DFT results

MgCo₆P₄ (space group P6̄m2, No. 187), substitutional arsenic impurity at the phosphorus site (9-fold site), 1/12 substitution
functional: r2SCAN+rVV10
substitution energy E_sub: 1.47 eV

MgSn4Se5 (space group C2/m), Bi substituting for Sn (site 2 of 2), 1 in 12
functional: GGA-PBEsol
substitution energy E_sub: 0.65 eV

TiNbSi (space group P31m, No. 157), substitutional tungsten impurity at the titanium site, 1/9 substitution
functional: PET-OMat-S (machine-learned potential)
substitution energy E_sub: 0.92 eV

Y₄P₃Se (space group I4/mmm, No. 139), substitutional hafnium impurity at the yttrium site (next to 5 P and 1 Se), 1/16 substitution
functional: r2SCAN-L
remark: doubtful: it includes the strain energy of another functional's geometry
substitution energy E_sub: 1.55 eV

PdIn (space group Pm3̄m, No. 221), substitutional niobium impurity at the indium site, 1/16 substitution
functional: r²SCAN
substitution energy E_sub: 1.39 eV

Ca₂Cu₃NiAs₄ (space group P4̄m2, No. 115), substitutional iron impurity at the copper site (4-fold site), 1/12 substitution
functional: r²SCAN
substitution energy E_sub: -0.01 eV

MgCdSSe (space group P4/mmm, No. 123), substitutional gold impurity at the magnesium site, 1/8 substitution
functional: GGA-PBEsol
substitution energy E_sub: 3.70 eV

Na5BrI4 (space group I4/mmm), Se substituting for I (site 2 of 2), 1 in 12
functional: HSE
substitution energy E_sub: 2.28 eV

lautite (CuAsS) (space group Pnma), Br substituting for S, 1 in 8
functional: GGA-PBEsol
substitution energy E_sub: 0.76 eV

NiAs-type AlAs (space group P6₃/mmc, No. 194), substitutional boron impurity at the aluminum site, 1/18 substitution
functional: MACE-MPA-0 (machine-learned potential)
substitution energy E_sub: 2.38 eV

L10 NiPt, substitutional germanium impurity at the platinum site, 1/16 substitution
functional: PET-OMat-S (machine-learned potential)
substitution energy E_sub: -0.60 eV

La₄PtSeS₂ (space group P2/m, No. 10), substitutional bromine impurity at the sulfur site (site 1 of 2), 1/8 substitution
functional: PET-MAD-S 1.6 (machine-learned potential)
substitution energy E_sub: 1.82 eV

Sc₃GaO₆ (space group R3̄, No. 148), substitutional hafnium impurity at the scandium site, 1/12 substitution
functional: HSE
substitution energy E_sub: 2.69 eV

GaAl3N2Sb2 (space group Cmm2), Se substituting for Sb, 1 in 8
functional: LDA
remark: doubtful: it includes the strain energy of another functional's geometry
substitution energy E_sub: -0.98 eV

Fe₄CoB₂Si (space group Fmmm, No. 69), substitutional gallium impurity at the boron site, 1/8 substitution
functional: optPBE-vdW
remark: doubtful: it includes the strain energy of another functional's geometry
substitution energy E_sub: 1.94 eV

Hf₂MoRu (space group P4/mmm, No. 123), substitutional nickel impurity at the ruthenium site, 1/8 substitution
functional: PET-OMat-S (machine-learned potential)
substitution energy E_sub: 0.53 eV

Ba₂Ta₂O₇ (space group Cmcm, No. 63), substitutional potassium impurity at the barium site (12-fold site), 1/8 substitution
functional: GGA-PBEsol
substitution energy E_sub: 4.51 eV

Pd₅AgP (space group P4/mmm, No. 123), substitutional indium impurity at the silver site, 1/4 substitution
functional: r2SCAN+SOC
remark: doubtful: it includes the strain energy of another functional's geometry
substitution energy E_sub: -1.97 eV

V₃B₂ (space group P4/mbm, No. 127), substitutional silver impurity at the vanadium site (6-fold site), 1/18 substitution
functional: HSE
substitution energy E_sub: 5.42 eV

Ti₃PtC₂ (space group P6₃/mmc, No. 194), substitutional silicon impurity at the carbon site, 1/16 substitution
functional: r²SCAN
substitution energy E_sub: 3.92 eV

Hf₃Si₂ (space group P4/mbm, No. 127), substitutional ruthenium impurity at the hafnium site (4-fold site), 1/24 substitution
functional: vdW-DF-C09
remark: doubtful: it includes the strain energy of another functional's geometry
substitution energy E_sub: 0.44 eV

Mo2Si (space group I4/mcm), Nb substituting for Mo, 1 in 16
functional: BEEF-vdW
substitution energy E_sub: -0.40 eV

high-pressure clinoenstatite (MgSiO3) (space group C2/c), Ge substituting for Si, 1 in 12
functional: MS0
remark: doubtful: it includes the strain energy of another functional's geometry
substitution energy E_sub: 3.23 eV

ordered CdSe₀.₃₇₅Te₀.₆₂₅ (space group Cm, No. 8), substitutional manganese impurity at the cadmium site (site 5 of 5), 1/16 substitution
functional: rMS-RPBEl
remark: doubtful: it includes the strain energy of another functional's geometry
substitution energy E_sub: 0.05 eV

SbBO₃, substitutional titanium impurity at the antimony site in a sheet, 1/6 substitution
functional: LDA
remark: doubtful: it includes the strain energy of another functional's geometry
substitution energy E_sub: -3.08 eV

Na2TlInS4 (space group P2/m), As substituting for S (next to 2 In, 3 Na and 1 Tl), 1 in 16
functional: HSE
substitution energy E_sub: 2.62 eV

La2CuO4 (space group Cmce), Cr substituting for Cu, 1 in 4
functional: GGA-PBEsol
substitution energy E_sub: -2.52 eV

La₂GaTe (space group Cmcm, No. 63), substitutional aluminum impurity at the gallium site, 1/8 substitution
functional: r2SCAN+SOC
remark: doubtful: it includes the strain energy of another functional's geometry
substitution energy E_sub: 0.49 eV

Pd₄Zn₂SnGe (space group P4/mmm, No. 123), substitutional cadmium impurity at the zinc site (8-fold site), 1/8 substitution
functional: PET-OMat-S (machine-learned potential)
substitution energy E_sub: 0.52 eV

LuAlO₃ (space group Imma, No. 74), substitutional silicon impurity at the aluminum site, 1/8 substitution
functional: MACE-MPA-0 (machine-learned potential)
substitution energy E_sub: 1.98 eV

Zr₂PdNiCu₂In₂ (space group P4̄m2, No. 115), substitutional lithium impurity at the copper site (site 2 of 2), 1/8 substitution
functional: GGA-PBEsol
substitution energy E_sub: -0.27 eV

Mo₃Ni (space group Pm3̄n, No. 223), substitutional cobalt impurity at the nickel site, 1/8 substitution
functional: GGA-PBEsol
substitution energy E_sub: 0.16 eV